According to r²SCAN+rVV10, the reaction [C4H9S]* + MoO2Cl2 → Cl* + [C4H9S]MoO2Cl at a full inhibitor layer of butanethiol (bound by BuSH + OH* → C4H9S* + H2O; 3.8 per nm²) on hydroxylated monoclinic HfO2(-111), with 2.3 terminal OH and 2.3 bridging OH per nm² (1.31 nm² cell) (remark: not checked against measurements) has a reaction energy from the separated reactants to the separated products of 0.38 eV.
According to transition-state theory on r²SCAN+rVV10, the reaction 2 PC6H6O3* → PC6H6O2* + PC6H5O3* + HO* at a full inhibitor layer of phenylphosphonic acid (bound by PhPO3H2 → PC6H6O3* + ½ H2; 4.5 per nm²) on bare TiN(100) slab (simulation cell cross-section 1.78 nm²) (remark: this method missed its lab check on layers' densities and losses; a higher saddle may lie on the way; other bonds change too; the products may lie far above their lowest places; with estimated vibrations) has a base-10 logarithm of the reverse rate coefficient in s⁻¹ at 250 °C of 8.0.
At the optB88-vdW//r²SCAN+rVV10 level, bis(cyclopentadienyl)cobalt adsorbed on a full inhibitor layer of bis(dimethylamino)dimethylsilane (bound by SiMe2(NMe2)2 → SiC6H17N2* + ½ H2; 1.9 per nm²), less one molecule per cell, on clean Ru(0001) surface (simulation cell cross-section 1.57 nm²) (remark: not checked against measurements) shows a molecular ΔE_ads (negative for binding) of -1.06 eV.
According to transition-state theory on rev-vdW-DF2//r²SCAN+rVV10, the reaction [C6H5FN]* + MoCl5 → Cl* + [C6H5FN]MoCl4* at a full inhibitor layer of FC6H4NH2 (bound by FC6H4NH2 → C6H5NF* + ½ H2; 2.7 per nm²) on clean W(110) surface (cell footprint 1.48 nm², gas pressure set to 10 Pa) (remark: not checked against measurements; each molecule is taken to wait as the bound ion; from a constrained structure, not a true saddle; the adsorbed precursor is ionized, so this holds only at about one per cell; with estimated vibrations) has an Arrhenius activation energy of the reaction from the adsorbed state at 400 °C of 0.99 eV, a common logarithm of the forward reaction rate coefficient (per second, from the adsorbed state) at 400 °C of 3.9 and a log10(forward TOF / s⁻¹) at 400 °C, without the back reaction of 0.6.
At the transition-state theory on rev-vdW-DF2//r²SCAN+rVV10 level, the reaction [C4H10Si]H* + Ru(EtCp)2 → [C4H10Si]Ru(EtCp)* + EtCpH (Ru(EtCp)2 = bis(ethylcyclopentadienyl)ruthenium) at a full inhibitor layer of butylsilane (bound by SiH3(nBu) → SiC4H11* + ½ H2; 6.1 per nm²) on bare Cu(111) (1.48 nm² cell, gas at 10 Pa) (remark: not checked against measurements; from a constrained structure, not a true saddle; the final products' energy is unknown; with estimated vibrations) shows a lg(r_net / s⁻¹) per site, competing pathways excluded, T = 150 °C of -116.8, a lg(r_net / s⁻¹) per site, competing pathways excluded, T = 250 °C of -94.6 and a lg(r_net / s⁻¹) per site, competing pathways excluded, T = 350 °C of -79.5.
At the transition-state theory on HSE06-D3(BJ)//r²SCAN+rVV10 level, the reaction [C6H5O3P]H* + MoO2Cl2 → [C6H5O3P]MoO2Cl* + HCl at a full inhibitor layer of phenylphosphonic acid (bound by PhPO3H2 + OH* → PC6H6O3* + H2O; 3.4 per nm²) on amorphous SiO2 with 4.1 OH per nm² (1.45 nm² cell, gas at 10 Pa) (remark: not checked against measurements; one patch of a glass that a learned potential made; the slab has a lower form; with estimated vibrations) shows a lg(r_net / s⁻¹) per site, competing pathways excluded, T = 250 °C of -2.4, a lg(r_net / s⁻¹) per site, competing pathways excluded, T = 400 °C of -2.0 and a lg(r_net / s⁻¹) per site, competing pathways excluded, T = 550 °C of -1.8.
According to transition-state theory on HSE06-D3(BJ)//r²SCAN+rVV10, the reaction O-H* + MoCl5 → O-MoCl4* + HCl on Si₀.₅Ge₀.₅(100) surface with each dimer's Si bearing OH and its Ge bearing H, on alternate sides of the dimer row (cell footprint 1.22 nm², gas pressure set to 10 Pa) (remark: r2SCAN+rVV10 missed its lab check on sticking probabilities; one random arrangement of the alloy) has a base-10 logarithm of the reverse rate coefficient in s⁻¹ at 250 °C of 10.5 and a log10 of the probability of reaction per gas-surface collision at 250 °C of 0.0.
At the optB88-vdW//r²SCAN+rVV10 level, H2 adsorbed on disordered RuO2 layer on Ru(0001), with 3.8 OH per nm² (a model of ruthenium's native oxide), carrying the product of O-H* + MoOF4 → O-MoOF3* + HF (simulation cell cross-section 1.57 nm²) (remark: not checked against measurements; its electronic state is in doubt; one patch of a glass that a learned potential made) shows a molecular ΔE_ads (negative for binding) of -0.12 eV.